fluorine-terminated m-ZrO2(-111) with a F surface density of 18.0 nm⁻², reaction Zr(C2H5)* + F* + Zn(C2H5)2(g) → Zr(C2H5)2* + ZnF(C2H5)(g) at a top Zr atom (originally bonded to 6 F; already out on the surface, 6.4 Å from its lattice site), rebuilt surface structure, A_cell = 1.33 nm² by HSE06-D3(BJ)//r2SCAN+rVV10 (remark: not checked against measurements; includes a rearrangement of the surface; the surface has many rebuilt forms, and lower ones may exist; the surface is metastable, as it has a lower form) => reaction energy of ligand uptake 1.14 eV
surface-fluorinated α-Al2O3(0001), 10.2 F nm⁻², reaction Al(CH3COO)* + F* + CH3COOH(g) → Al(CH3COO)2* + HF(g) at a top Al atom (originally bonded to 3 F and 3 O), rebuilt surface structure, A_cell = 1.37 nm² by HSE06-D3(BJ)//r2SCAN+rVV10 (remark: not checked against measurements; the surface has many rebuilt forms, and lower ones may exist) => reaction energy of ligand uptake -0.61 eV
α-AlF3(01-12) carrying one AlF3 adspecies, reaction Al(OH)* + F* + H2O(g) → Al(OH)2* + HF(g) at the added Al atom (originally bonded to 5 F), 1.92 nm² supercell by rev-vdW-DF2//r2SCAN+rVV10 (remark: not checked against measurements) => reaction energy of ligand uptake 0.09 eV